Task: estimate the HSE06 result for the Mn_Ga-Al_Ga associate in wurtzite GaN (space group P6_3mc) (charge +1, spin 3/2, about C1 symmetry, nucleus: Ga with 4 N at 1.93 to 2.00 Å, 3.22 Å from the atom with the most spin).
Answer: quadrupole coupling eQVzz/h of ⁶⁹Ga 15.4 MHz, field-gradient asymmetry η 0.25, net spin on the atom (in its Voronoi cell) 0.011 electrons, net s spin on the atom (in its PAW sphere) 0.005 electrons and net p spin on the atom (in its PAW sphere) 0.008 electrons